DFT results

AgCuZnSnTe4 (I-4)
functional: the study of doping limits (r2SCAN+rVV10, against HSE06's band edges)
Fermi-level limit for hole doping, measured upward from the top of the valence band: -0.07 eV
upper limit of the Fermi level under n-type doping, measured down from the CBM: 0.27 eV

Cu2ZnSnSe2S2 (C2, monoclinic)
functional: the study of doping limits (r2SCAN, against HSE06's band edges)
Fermi-level limit for hole doping, measured upward from the top of the valence band: 0.06 eV
upper limit of the Fermi level under n-type doping, measured down from the CBM: 0.31 eV

cesium tin triiodide (CsSnI3) (Pnma, orthorhombic)
functional: the study of doping limits (r2SCAN, against HSE06's band edges)
Fermi-level limit for hole doping, measured upward from the top of the valence band: 0.16 eV

ZnIn2SeS3 (P1)
functional: the study of doping limits (r2SCAN+rVV10, against HSE06's band edges)
Fermi-level limit for hole doping, measured upward from the top of the valence band: 1.04 eV
upper limit of the Fermi level under n-type doping, measured down from the CBM: 0.16 eV
max(n-type doping limit below CBM, p-type doping limit above VBM): 1.04 eV

chalcopyrite ZGP (I-42d, tetragonal)
functional: the study of doping limits (r2SCAN, against HSE06's band edges)
Fermi-level limit for hole doping, measured upward from the top of the valence band: -0.15 eV
upper limit of the Fermi level under n-type doping, measured down from the CBM: 0.23 eV

HfTi3O8 (P2/c, monoclinic)
functional: the study of doping limits (r2SCAN, against HSE06's band edges)
Fermi-level limit for hole doping, measured upward from the top of the valence band: 1.66 eV

Y2TeSe2 (Pnma, orthorhombic)
functional: the study of doping limits (r2SCAN+rVV10, against HSE06's band edges)
Fermi-level limit for hole doping, measured upward from the top of the valence band: 0.11 eV
upper limit of the Fermi level under n-type doping, measured down from the CBM: -1.118 eV

Mg3ZnSe4 (Pmn2_1, orthorhombic)
functional: the study of doping limits (r2SCAN, against HSE06's band edges)
Fermi-level limit for hole doping, measured upward from the top of the valence band: 0.16 eV
upper limit of the Fermi level under n-type doping, measured down from the CBM: -0.04 eV
max(n-type doping limit below CBM, p-type doping limit above VBM): 0.16 eV

BiScTe3 (P2/m, monoclinic)
functional: the study of doping limits (r2SCAN+rVV10, against HSE06's band edges)
Fermi-level limit for hole doping, measured upward from the top of the valence band: 0.15 eV
upper limit of the Fermi level under n-type doping, measured down from the CBM: -0.18 eV

Sr2La2O5 (Cmcm, orthorhombic)
functional: the study of doping limits (r2SCAN, against HSE06's band edges)
Fermi-level limit for hole doping, measured upward from the top of the valence band: 1.56 eV
upper limit of the Fermi level under n-type doping, measured down from the CBM: 0.17 eV

CaPbBi4Nb4O18 (Cm, monoclinic)
functional: the study of doping limits (r2SCAN, against HSE06's band edges)
Fermi-level limit for hole doping, measured upward from the top of the valence band: 1.68 eV
upper limit of the Fermi level under n-type doping, measured down from the CBM: 1.09 eV

Ca2Ga2O2Se3 (Pbcn, orthorhombic)
functional: the study of doping limits (r2SCAN, against HSE06's band edges)
Fermi-level limit for hole doping, measured upward from the top of the valence band: 0.84 eV